Task: estimate the HSE06 result for monoclinic Mg$_{6}$STe$_{5}$ in C2/m, #12.
Answer: shear modulus (Hill average) 35.33 GPa, Young's modulus (Hill average) 86.94 GPa, Poisson's ratio (Hill average) 0.230, longitudinal speed of sound in a polycrystal 4.681 km/s, transverse speed of sound in a polycrystal 2.771 km/s and elastic Debye temperature 314.5 K

Task: estimate the r²SCAN result for the (11$\bar{2}$0) face of rhombohedral Ni$_{2}$Cu$_{4}$Al in R3m, #160 (6.4 Å film) (remark: doubtful).
Answer: density of states within about 0.2 eV of the Fermi level 0.565 states/eV per atom and largest spin moment on one atom 0.833 μB